We ran r²SCAN+rVV10 on GeSb2Se4 in R3m (remark: doubtful: the gap is so narrow that the bands may be inverted) and found that its direction-averaged hole mass mh (harmonic mean) is 0.188 mₑ.